First-principles data

Crystal & Space group & Case & Method & Result \\
\hline
As2Ga4InSb3 & R3m, no. 160 & under uniaxial strain of -0.75% in the [0001] direction & PBEsol & density of states within about 0.2 eV of the Fermi level 0.034 states/eV per atom; energy relative to the unstrained cell 0.479 meV/atom; uniaxial stress, positive in tension -0.744 GPa \\
CdScSe2 & R-3m, no. 166 & - & HSE06 & bulk modulus 46 GPa \\
H2Li2OS & Pmn21, no. 31 & - & MACE-MPA-0+D3(BJ) (machine-learned potential) & lowest optical phonon at the zone centre (negative if imaginary) 94.90 cm⁻¹ \\
Cu2O6SiSn & Pmm2, no. 25 & using the Cu2SnGeO6 cell parameters & r2SCAN+D3(BJ) & largest spin moment on one atom 0.703 μB \\